DFT results

K2InHf2O2N3 (R-3m)
functional: HSE06
E_form: -1.5 eV atom⁻¹

LaGeSbO6 (P312)
functional: r2SCAN
E_form: -2.4 eV atom⁻¹

Hf2InP (P6_3/mmc)
functional: r2SCAN
E_form: -0.9 eV atom⁻¹

HgCdZn (Ama2)
functional: r²SCAN+rVV10
E_form: 0.1 eV atom⁻¹